Simulation summary

amorphous SiO2 with a surface Si-CH3 density of 4.1 nm⁻², N atom (in a molecule with no bond to the surface; bonded to H, C and N; donating an H bond to O) of intact adsorbed 1,2,4-triazole, adsorbed at a surface density of 0.69 × 10¹⁴ per cm² by PBEsol ΔSCF on r2SCAN+rVV10 geometries (remark: not checked against measurements; one small patch, and a learned potential made the glass) → core-level N 1s binding-energy shift (relative to N bonded to H, C and N in gaseous triazole) -1.99 eV